formula, space group, case, method, remark, result
"(benzene)(1,3-cyclohexadiene)ruthenium adsorbed on Si(100)-(2×1), with one H on each dimer atom", -, "coverage 0.85 per nm², intact", r2SCAN+rVV10, -, deformation energy of the surface 0.00 eV; deformation energy of the adsorbate 0.01 eV; interaction energy of the deformed adsorbate and surface -0.57 eV; nonlocal dispersion term of the adsorption energy -0.45 eV
cobalt silicide CoSi₂, -, "close-packed A-step edge (square microfacet) on the (111) face, fluorite structure, unreconstructed, terrace ending in a whole Si-Co-Si layer, one layer high, from the vicinal (335) surface with terraces 11.9 Å wide, third lowest-energy edge termination in PBEsol at midway chemical potentials, whose least coordinated atom is Co with 4 neighbours, with 1 fewer Si atom per period than the crystal and its terraces would have, mean over the Si atoms with 6 neighbours within 2.76 Å", PBEsol, -, outward displacement from the bulk site (normal to the vicinal surface) -0.13 Å; mean change in its bond lengths from the bulk -2.2 %
clean alpha-Al₂O₃ (0001), -, "ordered monolayer of the thiol C11H22S (R-SH → RS* + H*, R = undec-10-enyl, H* on a surface anion), 2.56 × 10¹⁴ molecules/cm², 1 per cell", BEEF-vdW on rev-vdW-DF2 geometries, not checked against measurements, "reaction energy per molecule (from the uncoated surface and the gas, negative if favourable) -1.90 eV"
cyclo[CH(SiI₃)CHCHCHCH](a) → Cp(a) + SiI₃(a) step on a Mo₃Si(110) slab with Si termination, -, -, RPBE//rev-vdW-DF2, -, activation barrier from the adsorbed reactant 0.94 eV; energy of the transition state relative to the gas-phase reactant 0.36 eV
vacant O site in amorphous In–Zn oxide (In:Zn = 2:1), -, model 7 (168 atoms/cell), HSE06, a learned potential made the glass; not checked against measurements; corrected for the glass's own relaxation, long-range migration barrier from the deepest site (charge +2) 1.25 eV
the gas-phase dissociative ionization e⁻ + AlMe2(OMe) → AlMe(OMe) + CH3⁺ + 2 e⁻, -, -, B2GP-PLYP-D3(BJ)//ωB97X-D3(BJ), not checked against measurements, thermochemical threshold energy at 0 K 13.21 eV
bcc W, -, substitutional silicon dopant (Si_W), PBEsol, this method missed its lab check, relaxation volume -3.1 Å³; slope of the formation energy with tensile biaxial strain in the (110) plane 74 meV/%; slope of the formation energy with tensile strain under uniaxial stress along [100] 28 meV/%
amorphous In-Ga oxide (In:Ga = 3:1), -, "O atom (bonded to 4 In; 3.00 Å from the defect) at an O vacancy holding one H (charge +1; as H on metal; the missing O was bonded to 3 In and 1 Ga; nearest metals In at 2.1 Å, In at 2.4 Å, In at 2.5 Å, Ga at 3.2 Å and Ga at 3.4 Å)", r²SCAN, such values missed their lab check; a learned potential made the glass; includes a lasting rearrangement of the glass, quadrupole coupling C_Q of ¹⁷O -2.88 MHz; field-gradient asymmetry η 0.43
elementary step Mo(C₆H₆)₂* → Mo(C₆H₆)* + C₆H₆* on Mo(110) at an H precoverage of 11.4 nm⁻², -, cell cross-section 1.75 nm^2, r2SCAN+rVV10//rev-vdW-DF2, the same calculation in rev-vdW-DF2 missed its lab check on clean surfaces' barriers; the clean surface's value is doubtful; DFT didn't follow the whole path; it binds differently on the clean surface, "energy of the transition state less that on the clean surface, both relative to the gas 1.43 eV"
solution-phase Si(SiH₃)₃-H (in H2O), -, "initial state, bond at the dash not yet attacked", ωB97M-V/SMD//B3LYP-D4, -, Si-H Wiberg bond order (bond to the leaving group) 0.96; intrinsic atomic orbital charge on the central Si 0.00 e; intrinsic atomic orbital charge on the leaving H -0.09 e; HOMO energy -9.767 eV; LUMO energy (may be a diffuse state) 1.078 eV
bare Co(0001) substrate, -, "ordered monolayer of the carboxylic acid C3H6O2 (R-COOH → RCOO* + ½ H2, R = ethyl), 4.76 × 10¹⁴ molecules/cm², 1 per cell", BEEF-vdW on rev-vdW-DF2 geometries, not checked against measurements; uncertain by about 0.2 μB, change in the ferromagnetic slab's spin moment on coating 0.0 μB per molecule
gas-phase reaction W(CO)5(SMe2) → W(CO)4(SMe2) + CO, -, -, a collision-limit estimate on ωB97M(2)//PBE0-D3(BJ), not checked against measurements, log10 of an upper bound on the high-pressure rate constant in s⁻¹ (200 °C) -1.7; log10 of an upper bound on the high-pressure rate constant in s⁻¹ (300 °C) 1.8; log10 of an upper bound on the high-pressure rate constant in s⁻¹ (400 °C) 4.2
wurtzite BeO with Zn on 33.3% of the cation sites, -, "stress-free, one quasi-random Be32Zn16O48 cell", LDA, not checked against measurements, electromechanical coupling kt² 2.0 %
alpha-BeO, -, copper dopant on a beryllium site (Cu_Be), r2SCAN with HSE06 band edges, less sure for a partly filled d or f shell; a charge may not be stable; an unsure finite-size correction; the host's gap may be too narrow; this method missed its lab check, transition level above valence band (-1/-3) 9.34 eV; transition level below conduction band (-1/-3) 0.22 eV
"aqueous cleavage of the Si-O bond of SiH-O at a corner of the cage Si4O6, whose other corners bear H (a cluster model of hydrogen silsesquioxane) by acid hydrolysis with H3O⁺", -, "explicit solvation by 3 further H2O, 1 mol dm⁻³ etchant, by an associative mechanism", r2SCAN-D4/SMD//B3LYP-D4, "this method missed its lab check; probably too high, as the hydronium must stay beside the bond", "Gibbs energy of the reactant complex relative to the separated reactants (25 °C) 35.1 kJ/mol; Gibbs energy of the first transition state relative to the separated reactants (Si-O forms, 25 °C) 62.0 kJ/mol; Gibbs energy of the intermediate relative to the separated reactants (adduct, 25 °C) 53.4 kJ/mol; Gibbs energy of the second transition state relative to the separated reactants (Si-O breaks and 2 H transfers, 25 °C) 54.0 kJ/mol; Gibbs energy of the product complex relative to the separated reactants (25 °C) -32.1 kJ/mol"
diamond-cubic Ge, Fd-3m, "interstitial carbon atom (Cᵢ), at the measured lattice, charge 0, atom: C with 3 Ge at 1.85 to 1.92 Å, part of the defect", PBEsol ΔSCF on r2SCAN geometries, "such values missed their lab check; the ground state's spin is unsure; one k-point can split like atoms by about 0.3 eV; less sure, as charge may have moved towards the hole", core-level C 1s binding-energy shift (relative to C on Ge's site at charge 0) -1.92 eV